Relaxed structures from a DFT study of Ti on Ga's site in GaP (F-43m)

They can include metastable forms, forms that only their symmetry keeps from distorting, and reference structures, such as a clean host or a free molecule. Many lattices were held, and may come from another functional. Learned potentials proposed many of the starting structures, and made any amorphous part.

A supercell with the defect (107 Ga, 108 P and 1 Ti atoms, charge +1), relaxed in r2SCAN:
216
Lattice="0 0 16.3558 0 16.3559 0 -16.3559 0 0" pbc="T T T"
Ga -10.9 0 0
Ga -5.456 5.452 0
Ga -8.177 8.18 -0.001
Ga -2.726 8.182 0
Ga -10.902 10.905 -0.001
Ga -5.454 10.903 -0.002
Ga -13.63 13.626 0
P -14.976 1.346 1.343
P -9.538 1.362 1.362
P -4.101 1.362 1.361
P -12.255 4.09 1.361
P -6.818 4.09 1.362
P -1.373 4.099 1.353
P -14.992 6.826 1.361
P -9.539 6.817 1.363
P -4.092 6.817 1.36
P -12.265 9.543 1.363
P -6.815 9.541 1.363
P -1.364 9.544 1.362
P -14.992 12.264 1.362
P -9.54 12.266 1.363
P -4.091 12.265 1.363
P -12.263 14.989 1.36
P -6.817 14.991 1.363
P -1.364 14.981 1.362
Ti -16.351 2.72 2.732
Ga -10.893 2.726 2.726
Ga -5.463 2.726 2.726
Ga -13.606 5.476 2.701
Ga -8.178 5.454 2.726
Ga -2.748 5.474 2.748
Ga -10.9 8.182 2.722
Ga -5.455 8.181 2.729
Ga 0 8.189 2.726
Ga -13.628 10.904 2.726
Ga -8.178 10.904 2.726
Ga -2.728 10.904 2.726
Ga -10.9 13.626 2.729
Ga -5.456 13.626 2.722
Ga 0 13.619 2.726
Ga -13.606 16.332 2.748
Ga -2.751 16.332 2.701
Ga -8.178 16.354 2.726
P -1.384 1.346 4.106
P -12.256 1.361 4.09
P -6.818 1.362 4.09
P -14.976 4.109 4.106
P -9.539 4.09 4.09
P -4.101 4.091 4.09
P -12.263 6.819 4.092
P -6.817 6.817 4.089
P -1.365 6.827 4.09
P -14.992 9.543 4.089
P -9.541 9.541 4.09
P -4.091 9.543 4.089
P -12.265 12.265 4.089
P -6.815 12.267 4.09
P -1.364 12.264 4.09
P -14.991 14.982 4.09
P -9.539 14.991 4.089
P -4.093 14.989 4.092
Ga -5.456 0 5.452
Ga -13.606 2.704 5.476
Ga -8.178 2.726 5.454
Ga -2.751 2.751 5.476
Ga -10.9 5.452 5.452
Ga -5.461 5.459 5.459
Ga -0.025 5.476 5.476
Ga -13.63 8.182 5.452
Ga -8.179 8.18 5.453
Ga -2.733 8.187 5.459
Ga -10.902 10.903 5.454
Ga -5.454 10.905 5.454
Ga 0 10.904 5.454
Ga -13.623 13.622 5.459
Ga -8.177 13.628 5.454
Ga -2.726 13.626 5.452
Ga -16.334 16.332 5.476
Ga -10.896 16.349 5.459
P -14.991 1.361 6.826
P -9.539 1.363 6.816
P -4.093 1.36 6.819
P -12.263 4.092 6.819
P -6.817 4.089 6.817
P -1.365 4.09 6.827
P -14.99 6.819 6.819
P -9.542 6.815 6.815
P -4.091 6.817 6.816
P -12.267 9.54 6.815
P -6.816 9.542 6.816
P -1.363 9.543 6.816
P -14.992 12.265 6.816
P -9.54 12.267 6.815
P -4.089 12.268 6.815
P -12.265 14.991 6.817
P -6.814 14.993 6.815
P -1.366 14.989 6.819
Ga -8.177 -0.002 8.179
Ga -2.726 0 8.182
Ga -10.9 2.722 8.182
Ga -5.456 2.73 8.182
Ga 0 2.726 8.189
Ga -13.63 5.452 8.182
Ga -8.179 5.454 8.18
Ga -2.733 5.459 8.186
Ga -10.903 8.179 8.179
Ga -5.454 8.18 8.18
Ga -0.004 8.182 8.182
Ga -13.628 10.903 8.179
Ga -8.178 10.904 8.179
Ga -2.727 10.905 8.18
Ga -16.352 13.626 8.182
Ga -10.902 13.628 8.18
Ga -5.453 13.629 8.179
Ga -13.623 16.349 8.186
P -12.265 1.362 9.543
P -6.815 1.362 9.541
P -1.364 1.362 9.543
P -14.992 4.09 9.543
P -9.54 4.089 9.541
P -4.091 4.089 9.543
P -12.267 6.815 9.54
P -6.816 6.816 9.541
P -1.363 6.817 9.543
P -14.992 9.541 9.541
P -9.541 9.541 9.541
P -4.089 9.542 9.541
P -12.266 12.266 9.541
P -6.815 12.267 9.541
P -1.363 12.267 9.541
P -14.992 14.991 9.543
P -9.54 14.992 9.541
P -4.089 14.993 9.54
Ga -5.453 -0.001 10.903
Ga -13.628 2.726 10.904
Ga -8.178 2.726 10.904
Ga -2.728 2.726 10.904
Ga -10.902 5.453 10.903
Ga -5.454 5.454 10.905
Ga 0 5.454 10.904
Ga -13.628 8.18 10.903
Ga -8.178 8.179 10.904
Ga -2.727 8.18 10.905
Ga -10.903 10.904 10.904
Ga -5.453 10.904 10.904
Ga 0 10.904 10.904
Ga -13.628 13.628 10.905
Ga -8.178 13.629 10.904
Ga -2.728 13.628 10.903
Ga -10.902 16.354 10.905
Ga 0 16.354 10.904
P -14.992 1.362 12.264
P -9.541 1.362 12.267
P -4.091 1.363 12.265
P -12.265 4.089 12.265
P -6.815 4.089 12.267
P -1.364 4.09 12.264
P -14.993 6.817 12.265
P -9.54 6.815 12.266
P -4.089 6.815 12.267
P -12.266 9.541 12.266
P -6.815 9.541 12.267
P -1.363 9.541 12.267
P -14.992 12.267 12.267
P -9.541 12.267 12.267
P -4.09 12.266 12.266
P -12.267 14.993 12.267
P -6.815 14.992 12.266
P -1.363 14.991 12.265
Ga -13.63 0 13.626
Ga -8.179 -0.002 13.628
Ga -10.9 2.729 13.626
Ga -5.455 2.723 13.627
Ga 0 2.726 13.619
Ga -13.623 5.459 13.621
Ga -8.177 5.454 13.628
Ga -2.726 5.452 13.626
Ga -16.353 8.181 13.627
Ga -10.902 8.18 13.628
Ga -5.453 8.179 13.629
Ga -13.628 10.905 13.628
Ga -8.178 10.904 13.629
Ga -2.728 10.903 13.628
Ga -10.903 13.629 13.629
Ga -5.454 13.628 13.628
Ga -0.004 13.626 13.626
Ga -2.733 16.349 13.621
P -12.263 1.36 14.989
P -6.817 1.363 14.991
P -1.365 1.362 14.981
P -14.992 4.091 14.981
P -9.539 4.089 14.991
P -4.092 4.092 14.99
P -12.265 6.817 14.991
P -6.814 6.815 14.992
P -1.366 6.817 14.99
P -14.993 9.543 14.991
P -9.54 9.542 14.992
P -4.089 9.54 14.992
P -12.267 12.268 14.993
P -6.816 12.266 14.992
P -1.363 12.265 14.991
P -14.99 14.989 14.989
P -9.542 14.993 14.992
P -4.091 14.991 14.991
Ga -2.748 2.704 16.334
Ga -13.606 2.75 16.332
Ga -16.334 5.474 16.334
Ga -10.896 5.459 16.349
Ga -13.623 8.187 16.349
Ga -2.733 13.621 16.349
Ga -5.461 16.349 16.349
Ga -0.025 16.332 16.331
Ga -8.178 2.726 16.354
Ga 0 10.904 16.354
Ga -8.179 13.628 16.354
